Computed values

Formula  Space group  Case  Theory  Remark  Result
m-hafnia  -  Sc_Hf–Zr_Hf pair, charge 0, spin 1/2, about C1 symmetry, nucleus: Sc with 7 O at 2.06 to 2.33 Å, part of the defect, 2.19 Å from the atom with the most spin  hybrid DFT (HSE06)  not checked against measurements  ⁴⁵Sc quadrupolar coupling constant CQ -12.6 MHz; asymmetry parameter of the electric-field-gradient (EFG) tensor 0.06
periclase (magnesium oxide)  -  Sc_Mg–v_Mg pair, charge 0, spin 1/2, about Cs symmetry, nucleus: Sc with 6 O at 2.03 to 2.18 Å, part of the defect, 4.59 Å from the atom with the most spin  hybrid DFT (HSE06)  not checked against measurements; HSE06, which gave the structure, may spread the hole too far  ⁴⁵Sc quadrupolar coupling constant CQ 8.74 MHz; asymmetry parameter of the electric-field-gradient (EFG) tensor 0.49
wurtzite aluminum nitride  P63mc, hexagonal  Sc_Al–Ti_Al pair, charge -1, spin 1, about Cs symmetry, nucleus: Sc with 4 N at 2.05 to 2.09 Å, part of the defect, 2.85 Å from the atom with the most spin  PBEsol on HSE06 geometries  not checked against measurements  ⁴⁵Sc quadrupolar coupling constant CQ 7.38 MHz
4H-silicon carbide  -  Sc_Si–C_i pair, 4H polytype, charge -2, spin 1/2, on the quasi-cubic site of Si, about Cs symmetry, nucleus: Sc with 5 C at 2.09 to 2.17 Å, part of the defect, 2.09 Å from the atom with the most spin  PBEsol on HSE06 geometries  not checked against measurements; the sign means little, as η is near 1  ⁴⁵Sc quadrupolar coupling constant CQ 20.9 MHz